Computed values

At the Eliashberg theory (on r²SCAN's linear response, with PBEsol's spin-orbit correction) level, Ta3AlC [Cmcm] shows a linear specific heat coefficient γel (r2SCAN, incl. any SOC correction) of 4.37 mJ/(mol K²), an anisotropic Eliashberg Tc with the r2SCAN functional (incl. SOC correction, if any) of 0.0 K, an electron-phonon interaction constant λ of 0.34, an isotropic Eliashberg Tc of 0.0 K, a r2SCAN λ⟨ω²⟩ with spin-orbit correction where applied of 240 meV² and a logarithmic average phonon frequency ω_log in r2SCAN, including any spin-orbit correction of 16.3 meV. According to a thermal average over PBEsol's bands (fitted to HSE06's), Hg2ZnS3 [Cmc21] has a HSE06 conductivity effective mass of electrons of 0.128 m0. At the r²SCAN's bands fitted to HSE06's (with spin-orbit coupling) level, SiTeS [P-1] (temperature: 600, bands: hse06, carriers: holes, doping: 19) shows an electronic band gap used (HSE06 hybrid functional, spin-orbit effects included) of 2.22 eV. According to Boltzmann equation in r²SCAN+U, with Mg's mass set to 96, MgNi₄O₈ [R-3m] (temperature: 300, mass of: Mg, mass: 96.0) (remark: without scattering by spins) has an average lattice thermal conductivity at 300 K (BTE, r2SCAN+U) with the atomic mass of one element changed of 20.81 W/(m K), a κL along the highest-κL direction with one element's mass modified (BTE, r²SCAN+U, 300 K) of 27.01 W/(m K), a lowest directional κL at 300 K (r2SCAN+U, phonon BTE, one element's mass altered) of 8.40 W/(m K), a r²SCAN+U Boltzmann-transport phonon thermal conductivity anisotropy factor (maximum/minimum) at 300 K with one element's atomic mass altered of 3.22, an isotopically pure κ_lat at 300 K (orientational average, phonon BTE, r²SCAN+U, mass substitution on one element) of 22.07 W/(m K) and a r²SCAN+U phonon BTE thermal conductivity in the a direction at 300 K with a modified mass for one atomic species of 27.01 W/(m K). According to HSE06, HgGa₂O₄ [Fd-3m] has a calculated minimum direct band gap of 2.20 eV. At the r2SCAN level, Ag₃PS₄ [Pmn2₁] shows an electronic part of the relative permittivity at the r²SCAN level of 6.42. At the r²SCAN+rVV10 level, SrNiPdBi2 [P4/nmm] shows a volume per atom of 24 Å³/atom. According to r2SCAN, Ga11Se16 [P-4m2] has a minimum plasma energy over polarizations of 2.05 eV, a ratio of the two largest principal plasma energies (smaller/larger) of 1, a solar absorptance of a flat surface of 71 %, a visible light transmittance of a film 10 nm thick of 62 %, a localized surface plasmon resonance quality factor −ε1/ε2 at 633 nm of 0.00 and a R at 633 nm of 28 %. At the r²SCAN+rVV10 level, BiScS₃ [Pnma] shows a ρ of 5.01 g/cc, a decomposition energy ΔEd (compound minus competing phases) of 8 meV per atom and a cohesive energy Ec of 4.52 eV/atom. At the r2SCAN level, Rb₂Pt(CN)₄ [Imma] shows an enthalpy of formation of -0.3 eV/atom. According to HSE06, Cu2SiTe3 [Cc] has a calculated minimum direct band gap of 1.00 eV and a calculated energy gap including spin-orbit interaction of 0.67 eV. According to r²SCAN+U, ZnAl₂O₄ spinel [Fd-3m] has a calculated band gap of 4.8 eV. At the Eliashberg theory (on r²SCAN's linear response, with PBEsol's spin-orbit correction) level, Hf₆NiBi₂ [P-62m] shows a r2SCAN λ⟨ω²⟩ with spin-orbit correction where applied of 75 meV² and a logarithmic average phonon frequency ω_log in r2SCAN, including any spin-orbit correction of 11.3 meV. According to r²SCANh, Ga2SnTe [I-42d] has an enthalpy of formation of -0.2 eV/atom. According to r2SCAN, Gd₃ONSe₂ [C2/m] has an incompressibility of 75 GPa. According to r2SCAN, Sm₃AlO₆ [Cmc2₁] has an enthalpy of formation of -3.7 eV/atom.